DFT-PBEsol run on (010) monoclinic Ti2V3Si4 surface (No. 14), 6.4 Å thick finished: surface energy = 2.8 J/m^2